Calculated properties

Mo2O3 (space group R-3c) was studied in r2SCAN+U, where its volume equals 12.0 Å³/atom.